Computed values

At the PBEsol on HSE06 geometries level, a vacant Y site in bixbyite O3Y2 (charge -2, spin 1/2, on the Y site with 6 O at a mean 2.28 Å, about C1 symmetry, nucleus: Y with 6 O at 2.20 to 2.37 Å, 2.29 Å from the atom with the most spin) (remark: this charge is never the stable one; the isotropic part lacks core polarization) shows an isotropic hyperfine constant a of yttrium-89 of 6.29 MHz and an anisotropic ⁸⁹Y hyperfine parameter b (A∥ = a + 2b) of -0.17 MHz.